Calculations on interstitial N in Ti2AlC [P63/mmc] (under 1 bar of N2, if no compound forms) with r²SCAN (remark: not checked against measurements; beyond the dilute limit, so only a formal value) yield a log10 of the equilibrium concentration of dissolved N in atoms per host atom at 100 °C of 14.5, a log10 of the equilibrium concentration of dissolved N in atoms per host atom at 400 °C of 5.8 and a log10 of the equilibrium concentration of dissolved N in atoms per host atom at 800 °C of 1.8.
With RPBE on rescaled r2SCAN geometries, we obtain for interstitial N in TiC (titanium monocarbide) [Fm-3m] (N on the C site with the host atom pushed off it, p(NH3) = p(H2) = 1 bar, assuming no compound formation) (remark: not checked against measurements; the lowest interstitial has a host atom off its site, which may take a high barrier to reach; in the undisturbed crystal it would dissolve less, bind to vacancies much more strongly and perhaps move faster) a log10 of the equilibrium concentration of dissolved N in atoms per host atom at 100 °C of -23.6, a log10 of the equilibrium concentration of dissolved N in atoms per host atom at 400 °C of -12.1 and a log10 of the equilibrium concentration of dissolved N in atoms per host atom at 800 °C of -6.5.